Computed values

Crystal & Symmetry & Case & Method & Remark & Result \\
\hline
two-atom system of uncharged P and Zn in free space & - & lowest state found, referenced to the free atoms & scalar-relativistic LDA & not checked against measurements & interaction energy (0.5 Å apart) 870.4 eV; interaction energy (0.6 Å apart) 499.8 eV; interaction energy (0.7 Å apart) 280.4 eV; interaction energy (0.8 Å apart) 161.5 eV; interaction energy (0.9 Å apart) 97.48 eV; interaction energy (1 Å apart) 61.45 eV \\
methylated a-SiO2 (SiOCH model) with 2.8 Si-CH3 and 1.4 OH per nm² & - & reaction O-H* + Si3H8 → O-SiH(SiH3)2* + H2, 1.45 nm² of surface per supercell & rev-vdW-DF2//r2SCAN+rVV10 & not checked against measurements; one patch of a glass that a learned potential made; the slab may have a lower form & reaction energy (from the separated reactants to the adsorbed products) -1.02 eV; reaction energy (from the separated reactants to the separated products) -0.96 eV; desorption energy of the gaseous product 0.06 eV \\
monoclinic P21/c Hf0.5Zr0.5O2 with 3.12% cation-site Ca doping and 1.56% of O sites vacant for charge compensation & - & epitaxial constraint: polar phase (111), biaxial strain +3%, orientation of lowest energy for this phase, 1 SQS, Zr16Hf15CaO63 & HSE06 on r2SCAN+rVV10 geometries & not checked against measurements & energy relative to the polar Pca21 film -42.3 meV per formula unit \\
cubic Cu2O & Pn-3m, no. 224 & substitutional Cd on the Cu site & HSE06 & a charge may not be stable; this method missed its lab check & lowest stable charge -1 e \\
monoclinic InGaZnO4 & P2/m, no. 10 & substitutional Ag on the Ga site, Ga and Zn ordered in rows, charge +1, spin 1/2, about Cs symmetry, nucleus: Ga with 5 O at 1.89 to 2.14 Å, 2.14 Å from the atom with the most spin & HSE06 & the isotropic part lacks core polarization & isotropic ⁶⁹Ga hyperfine coupling a -45.8 MHz; axial ⁶⁹Ga hyperfine coupling b (A∥ = a + 2b) -0.39 MHz \\
pre-reactive complex for gas-phase ligand exchange between TaI5 and AlCl3 to form TaClI4 and AlCl2I & - & multiplicity: singlet & ωB97M-V//ωB97X-D3(BJ) & not checked against measurements & enthalpy at 298 K relative to the separated reactants -58.3 kJ/mol \\
gas-phase reaction MoCl4(OH) → MoCl3(OH) + Cl & - & - & CCSD(T)//PBE0-D3(BJ) & - & bond dissociation enthalpy at 298 K 210.7 kJ/mol \\
β-SiC & - & complex of substitutional B on the Si site and substitutional B on the Si site, minimum-energy configuration at every charge state & HSE06 & the pair may not be bound; not checked against measurements & lowest principal value of the elastic dipole (positive if it expands the crystal) (charge -2, Fermi level at the valence band top) -17.5 eV; middle principal value of the elastic dipole (positive if it expands the crystal) (charge -2, Fermi level at the valence band top) -17.4 eV; highest principal value of the elastic dipole (positive if it expands the crystal) (charge -2, Fermi level at the valence band top) -17.1 eV \\
orthorhombic SrNiIn4 & Cmcm, no. 63 & r2SCAN-relaxed structure, a < c < b & PBEsol & - & ballistic conductance per area (across the (111) plane) 0.525 ×10¹⁵ S/m² \\
SiGe (F-43m) with Al on 3.7% of the Ge sites (8.7×10²⁰ cm⁻³) & - & ordered alloy, periodic array of neutral dopants, at the undoped r2SCAN lattice, no spin-orbit coupling & LAK on r2SCAN geometries & not checked against measurements & Fermi level below the valence band edge (undoped host with as many holes in rigid bands) 0.321 eV; density of states at the Fermi level (undoped host with as many holes in rigid bands) 4.4e+21 per eV per cm³ \\
alpha-As2Se3 & - & substitutional Cl on the Se site, occupying 4e with 2 As neighbours at an average 2.41 Å & HSE06 & this method missed its lab check & transition level above valence band (+1/0) 1.08 eV; transition level below conduction band (+1/0) 0.98 eV; transition level above valence band (0/-1) 1.66 eV; transition level below conduction band (0/-1) 0.40 eV \\
bare Rh(111) & - & C atom (in C5O5W; bonded to O and W, and to 3 Rh of the surface) of the adsorbed product of the step W(CO)5* → W(CO)4* + CO* (earlier: W(CO)6 dissociates at its bond to CO), coverage 1.01 per nm² & r2SCAN+rVV10 & the product may have lower forms & bond length C-O 1.24 Å; bond length C-W 2.71 Å; shortest bond length C-Rh (to the surface) 2.03 Å; longest bond length C-Rh (to the surface) 2.05 Å; height above the adsorbate-free surface's top heavy atom 1.4 Å \\
amorphous In-Ga-Zn oxide (In:Ga:Zn = 1:1:2) & - & O atom (bonded to 1 In and 3 Zn; 3.87 Å from the defect) at interstitial H (charge -1; as a hydroxyl; nearest metals Zn at 2.6 Å, Zn at 2.6 Å, Ga at 2.6 Å, Ga at 2.6 Å and In at 2.9 Å) & r2SCAN & such values missed their lab check; a learned potential made the glass; metals trap two of the electrons, and in HSE06 such forms are almost never as stable as charge +1; includes a lasting rearrangement of the glass & quadrupole coupling C_Q of ¹⁷O -3.47 MHz; field-gradient asymmetry η 0.56 \\
β-Si3N4 & P63/m & Cr on Si's site, charge -1, spin 3/2, about Cs symmetry & HSE06 & - & net spin on all the Cr atoms 2.72 electrons; net spin on all the N atoms 0.18 electrons; net spin on all the Si atoms 0.10 electrons \\
the gas-phase reaction SeH → Se + H & - & - & a collision-limit estimate on ωB97M(2)//PBE0-D3(BJ) & not checked against measurements & log10 of an upper bound on the high-pressure rate constant in s⁻¹ (200 °C) -19.5; log10 of an upper bound on the high-pressure rate constant in s⁻¹ (300 °C) -13.4; log10 of an upper bound on the high-pressure rate constant in s⁻¹ (400 °C) -9.2 \\
gas-phase ion-pair formation e⁻ + InMe2(SiH3) → InMe(SiH3)⁺ + CH3⁻ + e⁻ & - & - & r2SCAN-D4//ωB97X-D3(BJ) & not checked against measurements & thermochemical threshold energy at 0 K 8.52 eV \\